Calculated properties

Crystal  Space group  System  Theory  Remark  Result  measured
Ti3AlN2 MAX phase  -  lattice parameters set to Ti3GaN2 values  TM  -  electronic density of states near the Fermi level (within about 0.4 eV) 0.446 states/eV per atom  -
Ti4Ru4C3N  I4mm  -  MACE-MPA-0 (machine-learned potential)  -  G_Hill 138.2 GPa; Hill-averaged Young's modulus 350.8 GPa; elastic stiffness c11 504.6 GPa; elastic stiffness c12 111.0 GPa; elastic stiffness c13 160.8 GPa; elastic stiffness c33 403.6 GPa  -
ordered Ge0.25Si0.75  P-4m2  -  HSE06 hybrid DFT  -  calculated Eg (direct) 1.256 eV  -
ordered Mg0.25Hg0.75Se  Pm-3m  -  WC  doubtful: it includes the strain energy of another functional's geometry  excess enthalpy over a mechanical mixture of Fm-3m MgSe and Fm-3m HgSe 21.26 meV atom⁻¹  -
ordered Mo0.25W0.75O3  Pm  +0.8% biaxial strain parallel to (001)  GGA-PBEsol  -  total energy per atom referenced to zero strain 1.673 meV atom⁻¹; mean biaxial stress (tension positive) 2.400 GPa  -
ScZr3Ge2  P-4m2  -  MACE-MPA-0 (machine-learned potential)  -  enthalpy of formation -0.68 eV atom⁻¹  -
MgInGaHfO6  R3  -  r2SCAN+D3(BJ)  -  direction-averaged optical dielectric constant 4.010; isotropically averaged refractive index n(λ → ∞) 2.003; optical birefringence (extraordinary minus ordinary) -0.048  -
LaAu2ZnGa  I-4m2  -  GGA-PBEsol  -  electronic density of states near the Fermi level (within about 0.2 eV) 0.624 states/eV per atom; Drude ħω_p (rms average over x, y and z) 5.223 eV; intraband plasma frequency ωp (E ∥ ab) 5.689 eV; c-axis Drude plasma frequency 4.138 eV; ρ0λ averaged over transport directions 11.09 10⁻¹⁶ Ω m²; ab-plane ρ × λ 9.174 10⁻¹⁶ Ω m²  -
Pt2AgZn  Pmm2  -  rMS-RPBEl  -  calculated bandgap energy 0.00 eV  -
ZnGaAlS2O2  C2  (001) biaxial strain, ε∥ = +2%, ε⊥ = 0  HSE06 hybrid DFT  without LO-TO splitting  ω_max(Γ) 688 cm-1  -
MoSi  P213  -  rev-vdW-DF2  -  electronic density of states near the Fermi level (within about 0.2 eV) 0.687 states/eV per atom  -
Cd3HgZn2Te6  P3m1  -  Stillinger-Weber (force field)  -  softest optical mode frequency at q = 0 (negative if unstable) 22.63 cm-1  -
TiTaNb2Ge2  P4mm  -  r2SCAN meta-GGA  -  ρ 9.112 g/cm3; mean nearest-neighbour distance 2.623 Å; unit-cell parameter a 3.748 Å; cell parameter along the c axis 7.262 Å; mean Nb-site bond distance (CN = 8) 2.703 Å  -
Ca3Sb2S4Te2  R-3m  +1.5% biaxial strain in the (0001) plane  HSE06+D3(BJ)  -  average volume per atom 25.2 Å^3/atom  -
LiCuGa2Se4  I-4  +0.75% [110] uniaxial strain  HSE06 hybrid DFT  -  calculated bandgap energy 2.10 eV  -
YScAlN3  P3m1  +2% [0001] uniaxial strain  DFT-LDA  -  total energy per atom referenced to zero strain 5.475 meV atom⁻¹; longitudinal stress in uniaxial tension (+) or compression (−) 8.145 GPa  -
Rb2PdF5  P4/mmm  -1.2% biaxial strain parallel to (100)  GGA-PBEsol  -  softest optical mode frequency at q = 0 (negative if unstable) 53.15 cm-1  -
Cd3HgS2Se2  R3m  -  r2SCAN+D3(BJ)-ATM  -  enthalpy of formation -0.66 eV atom⁻¹  -
Cs2BaCd2Se4  C2/m  +1.2% uniaxial strain along [100]  r2SCAN meta-GGA  -  softest optical mode frequency at q = 0 (negative if unstable) 34.88 cm-1; direction-averaged optical dielectric constant 4.506; isotropically averaged refractive index n(λ → ∞) 2.123  -
Zr2SSeTe2  P3m1  +0.8% [11-20] uniaxial strain  r2SCAN+D3(BJ)  -  softest optical mode frequency at q = 0 (negative if unstable) 20.50 cm-1  -
HfRuNiAl  F-43m  -  WC  -  electronic density of states near the Fermi level (within about 0.2 eV) 0.637 states/eV per atom; average band velocity magnitude at EF 4.094 10⁵ m/s  -
ordered Ta1.5Nb1.5Ir  R32  -  HSE06 hybrid DFT  -  electronic density of states near the Fermi level (within about 0.2 eV) 0.318 states/eV per atom  -
TiV3C4  Pmm2  -  DFT-LDA  -  enthalpy of formation 0.09 eV atom⁻¹  -
Ba3In2O6  I4/mmm  -  r2SCAN meta-GGA  -  enthalpy of formation -2.41 eV atom⁻¹  -
Ba6SnPb2Ge3  C2  -  PET-OMat-S (machine-learned potential)  -  average volume per atom 38.3 Å^3/atom  -
Ga2Te3  P21/m  -  GGA-PBEsol  without LO-TO splitting  ω_max(Γ) 234 cm-1  -
ZnCu6Si  P-6m2  -  PET-MAD-S 1.6 (machine-learned potential)  -  elastic stiffness c44 56.42 GPa; VRH Poisson's ratio 0.304; longitudinal wave velocity of the polycrystalline aggregate 5.114 km s⁻¹; polycrystalline shear wave velocity 2.713 km s⁻¹; Debye temperature ΘD from the average sound velocity 397.3 K  -
FeS  P4/nmm  +2% uniaxial strain along [100], other dimensions held  r2SCAN+D3(BJ)  -  mean nearest-neighbour distance 2.145 Å; smallest first-neighbour distance of iron 2.145 Å; distance from Fe to its farthest first-shell neighbor 2.156 Å  -
SrHfF6  Fm-3m  -  r2SCAN meta-GGA  -  CBM effective mass 0.66 mₑ  -
Ga2S3  R-3c  -  r2SCAN meta-GGA  -  ρ 4.303 g/cm3; mean nearest-neighbour distance 2.390 Å; unit-cell parameter a 6.147 Å; cell parameter along the c axis 16.67 Å; mean S-site bond distance (CN = 4) 2.467 Å  Ga2S3 (monoclinic, Cc): density 3.7 g/cm³ (298 K)
Zr2VAl3  R-3m  [0001] axis strained by +2.4%, remaining dimensions unchanged  GGA-PBEsol  -  calculated bandgap energy 0.00 eV  -
ordered GaP0.2As0.8  I-4m2  -  r2SCAN+D3(BJ)  -  enthalpy of formation -0.45 eV atom⁻¹  -